First-principles data

A neutral Rh-on-Nb antisite in RhWNb6 [Pm-3, no. 200] (32-atom cell) was studied in r2SCAN meta-GGA, where its DOS within ~0.4 eV of EF equals 0.910 states/eV per atom.

Within DFT-LDA, the (10-10) surface of SnIn5 [R32, no. 155] (8.2 Å film) (remark: doubtful) is found to have a DOS within ~0.2 eV of EF of 0.483 states/eV per atom.

Within r2SCAN meta-GGA, GaAlMgS2Se2 [P1, no. 1] is found to have an atomic volume of 23.9 Å^3/atom.

The (10-10) surface of Sn3PtRu2Mg3 [P-62m, no. 189] (12.9 Å film) was studied in r2SCAN meta-GGA, where its mean NN distance equals 2.672 Å, its slab thickness between the outermost nuclei equals 11.56 Å and its min. internuclear distance equals 2.625 Å.

Within MACE-MPA-0 (machine-learned potential), GaNa3I4 [I4/mmm, no. 139] is found to have an enthalpy of formation of -1.17 eV per atom.

Within vdW-DF, ZnIrSr2 [R3m, no. 160] (remark: doubtful: it includes the strain energy of another functional's geometry) is found to have an enthalpy of formation of -0.39 eV per atom.

Within HSE12s, the (0001) surface of Sn2Ni3Au2 [R-3m, no. 166] (13.5 Å film) is found to have a DOS within ~0.2 eV of EF of 0.342 states/eV per atom.

A neutral N vacancy in ZnTi3CN [P-3m1, no. 164] (48-atom cell) was studied in vdW-DF2, where its DOS within ~0.4 eV of EF equals 0.559 states/eV per atom.

MgCoGa2 [P21/c] was studied in DFT (PBEsol), where its lowest Γ-point phonon frequency excluding acoustic modes (imaginary reported as negative) equals 69.79 cm^-1.

SnCoTcTi [F-43m, no. 216] was studied in MACE-MPA-0 (machine-learned potential), where its enthalpy of formation equals -0.30 eV per atom.

A Sb dopant on an As site (4-fold site) in CuYAs2 [C2/m, no. 12] (1 in 16) was studied in DFT (PBEsol) (remark: doubtful: the cells may differ in a second way, such as a distortion that only some of them made, so their differences needn't come from the stated change), where its ΔE_sub equals 0.80 eV.

The (100) surface of BaS3 [Aea2, no. 41] (3.4 Å film) was studied in HSE06+BSE, where its Eb (lowest direct exciton) equals 1.584 eV and its EX (lowest bright state) equals 1.614 eV.

Sb substituting for Li in ferroelectric LiNbO3 [R3c] (1 in 8) was studied in r2SCAN meta-GGA (remark: doubtful: the moment doesn't fit the electron count, so bands are partly filled on this k-mesh), where its total magnetization of the cell equals 0.741 Bohr magnetons and its largest local spin magnetic moment μ_spin equals 0.105 Bohr magnetons.

A neutral B interstitial defect in GaPd4Y5 [P4/mmm, no. 123] (40-atom cell, from the pure elements) was studied in DFT (PBEsol), where its ΔEf equals 0.90 eV.

Within DFT (PBEsol), the (010) surface of LiSeAsS [Cm, no. 8] (5.3 Å film) is found to have an electron affinity (EA) of 4.07 eV.

The (10-11) surface of 4H-Ge (10.9 Å film, hydrogen-capped) was studied in HSE06 hybrid DFT, where its electron affinity (EA) equals 3.36 eV.

A neutral Ca vacancy in Pd2Ca2Sr [P4/mbm, no. 127] (30-atom cell) was studied in r2SCAN meta-GGA, where its average outward breathing displacement of the defect's nearest neighbours equals 0.001 Å and its largest atomic shift in the host crystal equals 0.363 Å.

An atomically thin sheet of Si2Se [Cmcm, no. 63] (1 layer) was studied in rVV10, where its enthalpy of formation equals -0.08 eV per atom.

Within HSE06 hybrid DFT, a neutral Ga-on-Al antisite in AlGa3P4 [I2_12_12_1, no. 24] (32-atom cell, from the pure elements) (remark: doubtful: it includes the strain energy of another functional's geometry) is found to have a ΔEf of 0.43 eV.

HgCd4S4Se [R3m, no. 160] was studied in PET-OMAD-S (machine-learned potential), where its enthalpy of formation equals -0.53 eV per atom.

Within PET-OMat-S (machine-learned potential), La2Cu3Al [P63/mmc] (remark: without LO-TO splitting) is found to have a highest phonon wavenumber at q = 0 (without LO–TO splitting) of 271 cm^-1.

The (10-10) surface of Cu2Si [P-62m, no. 189] (4.0 Å film) was studied in r2SCAN meta-GGA, where its surface energy σ equals 1.28 J/m^2.

A neutral Cl vacancy in K5F4Cl [R-3m, no. 166] (40-atom cell, from the pure elements) was studied in HSE06 hybrid DFT (remark: doubtful: it includes the strain energy of another functional's geometry), where its ΔEf equals 4.57 eV.

Se substituting for B in NiB [Cmcm] (1 in 12) was studied in DFT (PBEsol), where its ΔE_sub equals 4.37 eV.

Ga7SeN8 [Cm, no. 8] (close pair) was studied in HSE12s, where its theoretical largest Eg near the Fermi energy equals 1.998 eV and its theoretical energy gap between occupied and unoccupied states equals 1.998 eV.

Within MACE-MPA-0+D3(BJ) (machine-learned potential), Pt5Ti5Ge3Si2 [R3m, no. 160] is found to have a compression modulus of 184 GPa.

A neutral N vacancy (site 1 of 2) in Ti5ScN6 [C2/m, no. 12] (36-atom cell) was studied in HSE06 hybrid DFT, where its DOS within ~0.4 eV of EF equals 0.309 states/eV per atom.

C15 ZrCo2 [Fd-3m] was studied in r2SCAN meta-GGA, where its unit-cell parameter a equals 6.840 Å. When it is measured, a = 6.9 Å (C15).

Within DFT (PBEsol), a Cd dopant on a Ga site (site 2 of 3) in Ga4InAgTe8 [C2, no. 5] (12.5% Cd) (remark: doubtful) is found to have a total magnetization of the cell of 0.493 Bohr magnetons and a largest local spin magnetic moment μ_spin of 0.046 Bohr magnetons.

Within r2SCAN meta-GGA, Sn substituting for V (12-fold site) in V3B2 [P4/mbm] (1 in 18) is found to have a unit-cell parameter a of 5.739 Å, a unit cell dimension c of 3.035 Å, an average distance from the dopant site to its 12 nearest neighbors of 2.590 Å and a ΔV_atom/V_atom of 2.340 %.

Cu2NiLa [P6_3/mmc, no. 194] was studied in r2SCAN meta-GGA, where its DOS within ~0.4 eV of EF equals 0.692 states/eV per atom.

Within HSE06 hybrid DFT, the (100) surface of MoW3C4 [Imm2, no. 44] (5.8 Å film) is found to have a DOS within ~0.2 eV of EF of 0.431 states/eV per atom.